At the LC-ωPBE-D3(BJ)/SMD//B3LYP-D4 level, Ge–F bond cleavage in Ge(OH)$_{3}$-F by OH⁻ in aqueous solution (1 M etchant, 3 more waters treated explicitly, associative channel) (remark: this method missed its lab check; the change with temperature is unreliable) shows a per-bond log10 TST rate (rate in s⁻¹) for 1 M etchant at T = 80 °C of 8.8.
At the harmonic transition-state theory on RPBE//rev-vdW-DF2 level, CH$_{3}$N(CH)CH$_{2}$CN(CH$_{3}$)CH$_{3}$* → CH$_{3}$N(CH)CH$_{2}$CN(CH$_{2}$)CH$_{3}$* + H* on Co(0001) shows a log10 of the rate constant of the forward reaction in s⁻¹ at 200 °C of 3.4, a log10 of the rate constant of the forward reaction in s⁻¹ at 300 °C of 5.1, a log10 of the rate constant of the forward reaction in s⁻¹ at 400 °C of 6.3 and a log10 of the backward rate constant in site⁻¹ s⁻¹ at 300 °C and unit coverages of 5.4.
According to DFT (r2SCAN), an H atom (of a hydroxyl; nearest O at 1.022 and 1.50 Å; its O has Ga at 1.94 Å (which has 5 O), In at 2.18 Å (6 O), In at 2.54 Å (6 O)) at interstitial H (charge +1; as a hydroxyl; nearest metals Ga at 2.4 Å, Ga at 2.5 Å, In at 2.5 Å, In at 2.6 Å and Ga at 3.1 Å) in a-InGaO (In:Ga = 1:1) (remark: such values missed their lab check, which had only other elements; a learned potential made the glass) has a C_Q(²H) of 0.142 MHz and a η (EFG) of 0.05.
According to RPBE-D3//r²SCAN+rVV10, XeF2 adsorbed on fluorinated monoclinic HfO2(001), with 7.6 bridging F per nm² (coverage 0.95 per nm², intact) (remark: not checked against measurements; one of several forms of this termination; the surface is metastable, as it has a lower form; at best metastable, as a reacted form is lower in r2SCAN+rVV10) has an electronic adsorption energy ΔE$_{ads}$, exothermic negative of -0.71 eV.
At the CCSD(T)//ωB97X-D3(BJ) level, the gas-phase dissociative electron attachment e⁻ + GeMeF3 → GeF3 + CH3⁻ (remark: not checked against measurements) shows a reaction threshold energy from thermochemistry at 0 K of 3.72 eV.
According to RPBE ΔSCF on r²SCAN+rVV10 geometries, a surface Al atom (bonded to 6 Ni and 4 Al, and to F of the adsorbate; 0.1 Å above the adsorbate-free surface's top heavy atom; Al-Ni 2.46 to 2.62 Å, Al-Al 2.88 to 3.01 Å, Al-adsorbate F 1.70 Å; one of 2 alike) beside reacted SF6 (split into F3S (on Ni) and 3 × F (on Al)) on bare, unpassivated (110) NiAl (surface coverage 1.08 nm⁻²) (remark: its lab check passed, but had no case like this; other products may be lower) has an Al 2p3/2 binding energy shift relative to the substrate peak of 0.33 eV.
At the rev-vdW-DF2 level, CCN adsorbed on Si-terminated IrSi(011) (axes b < a < c) (remark: this method missed its lab check) shows an E$_{f}$ [CH$_{4}$(g)/NH$_{3}$(g)/H$_{2}$(g) reference] of 4.52 eV.
According to r²SCAN+rVV10, the reaction Si-F + NH3 → Si-NH2 + HF of one molecule with one Si-F bond in fluorine-doped silicate glass (SiOF) with 7 at% F (Si$_{36}$F$_{8}$O$_{68}$ supercell) (single representative bond, r = 1.58 Å, attacked Si: r(Si-F) = 1.58 Å, r(Si-O) = 1.61/1.61/1.61 Å, leaving F: bound to 1 Si) (remark: this method missed its lab check on reaction energies; the glass is a bond-switching model) has a G(products) − G(reactants) at 25 °C with the by-product in the gas phase and each gas at 1 bar of 0.73 eV, a G(products) − G(reactants) at 400 °C with the by-product in the gas phase and each gas at 1 bar of 0.71 eV and a G(products) − G(reactants) at 900 °C with the by-product in the gas phase and each gas at 1 bar of 0.65 eV.
According to ωB97X-D3(BJ), gaseous SnMe(NMe2)2⁺ (singlet, cation of: bis(dimethylamido)(methyl)tin) has a zero-point vibrational energy of 5.508 eV.
According to r²SCAN+rVV10, rutile-structured TiO$_{2}$ with Ti-site co-substitution of 1 Zn and 1 W per 8-f.u. supercell (lowest-energy arrangement identified, zero stress, space group Cm (No. 8), axes of the ideal rutile cell with a ≤ b) (remark: this method missed its lab check; functionals give different space groups; the cell is polar, so this may be a frozen ferroelectric's response; undoped rutile TiO2 comes out much too soft) has a soft-mode frequency ω$_{s}$ in the a direction of 24 cm^-1, a soft-mode wavenumber along b of 24 cm^-1, a frequency of the soft mode polarized along c of 128 cm^-1, a fraction of the a-axis ionic permittivity due to the soft mode of 0.62, a fractional soft-mode contribution to ε$_{ion}$ along b of 0.62 and a relative weight of the soft mode in the phonon part of the permittivity (E ∥ c) of 0.22.
According to rev-vdW-DF2 on r²SCAN+rVV10 geometries, one Cu atom on free-standing single-layer 1H-MoS$_{2}$ with 2 S vacancies at nearest separation across the two faces, at +4% (tensile) biaxial strain (remark: not checked against measurements; leaving the opening costs more) has a through-sheet diffusion barrier from where the atom lands of 1.04 eV.
According to DFT (r2SCAN), bulk ZnO (P63mc) in which antimony occupies 6.25% of the zinc positions (impurity density 2.6×10²¹ cm⁻³) (periodic array of neutral dopants, at the undoped r2SCAN lattice, site symmetry 1, no spin-orbit coupling) (remark: the same calculation in HSE06 missed its lab check; another form is close in energy, and other methods may prefer it; the Fermi level is uncertain) has a Fermi level position with respect to the valence band edge (E$_{F}$ − E$_{v}$) of 3.070 eV and an upward shift of the absorption onset energy of 2.067 eV.